Calculated properties

| formula | case | method | remark | result |
|---|---|---|---|---|
| gaseous MoCp(CO)3 | name: tricarbonyl(cyclopentadienyl)molybdenum | ωB97M-V//ωB97X-D3(BJ) | not checked against measurements | vertical electron affinity (VEA) 1.99 eV; anion VDE 2.69 eV |
| gaseous LaI2 | name: lanthanum diiodide | r2SCAN-D4//ωB97X-D3(BJ) | not checked against measurements; probably a little low, as the bonds to iodine come out too short | vertical electron affinity (VEA) 1.22 eV; anion VDE 1.55 eV |
| gaseous NbCl | name: niobium monochloride | B2GP-PLYP-D3(BJ)//ωB97X-D3(BJ) | not checked against measurements; spin-contaminated | vertical electron affinity (VEA) 0.93 eV |
| gaseous AsI3 | name: arsenic triiodide | B2GP-PLYP-D3(BJ)//ωB97X-D3(BJ) | not checked against measurements; probably a little low, as the bonds to iodine come out too short | vertical electron affinity (VEA) 1.23 eV; anion VDE 3.19 eV |